Computed values

Y2LiSn in #123 was studied in r2SCAN (remark: without LO-TO splitting), where its highest optical phonon frequency at Γ equals 342 cm-1.

Sr3In2O5Se in P4/mmm was studied in HSE06 (remark: without LO-TO splitting), where its highest optical phonon frequency at Γ equals 707 cm-1.

Within HSE06, Mn in #166 (-2% (0001) biaxial strain) (remark: without LO-TO splitting) is found to have a highest optical phonon frequency at Γ of 284 cm-1.

Within PBEsol, Hg4S2SeTe in #156 (remark: without LO-TO splitting) is found to have a highest optical phonon frequency at Γ of 267 cm-1.

Ba2NbO4 in #139 was studied in HSE06 (remark: without LO-TO splitting), where its highest optical phonon frequency at Γ equals 520 cm-1.

Within PBEsol, Y2InSe in #166 (remark: without LO-TO splitting) is found to have a highest optical phonon frequency at Γ of 218 cm-1.

Within HSE06, SrNiSi in P4/nmm (-0.5% biaxial strain in the (001) plane) (remark: without LO-TO splitting) is found to have a highest optical phonon frequency at Γ of 356 cm-1.

Within r2SCAN, SnGe3 in Cmcm (remark: without LO-TO splitting) is found to have a highest optical phonon frequency at Γ of 272 cm-1.

Within HSE06, SrCuGa in P63/mmc (remark: without LO-TO splitting) is found to have a highest optical phonon frequency at Γ of 166 cm-1.

TiTa2Nb2 in #12 was studied in PET-OMAD-S (machine-learned potential) (remark: without LO-TO splitting), where its highest optical phonon frequency at Γ equals 188 cm-1.

Ba2TiZrO6 in #38 was studied in PBEsol (remark: without LO-TO splitting), where its highest optical phonon frequency at Γ equals 711 cm-1.

Within PET-OMat-S (machine-learned potential), V4Mo2N3 in #5 (remark: without LO-TO splitting) is found to have a highest optical phonon frequency at Γ of 642 cm-1.

Si in Ia-3 (+0.5% biaxial strain in the (110) plane) was studied in PET-OMat-S (machine-learned potential) (remark: without LO-TO splitting), where its highest optical phonon frequency at Γ equals 448 cm-1. Experimentally, unstrained Si (diamond, Fd-3m) has a highest zone-centre phonon of 519.5 cm⁻¹ (Raman).

Within PBEsol+D3(BJ), AuGaSe2 in #115 (remark: without LO-TO splitting) is found to have a highest optical phonon frequency at Γ of 262 cm-1.

La2Co4Ge3As in #38 was studied in MACE-MPA-0 (machine-learned potential) (remark: without LO-TO splitting), where its highest optical phonon frequency at Γ equals 257 cm-1.

Au7Cu in #225 was studied in MACE-MPA-0 (machine-learned potential) (remark: without LO-TO splitting), where its highest optical phonon frequency at Γ equals 151 cm-1.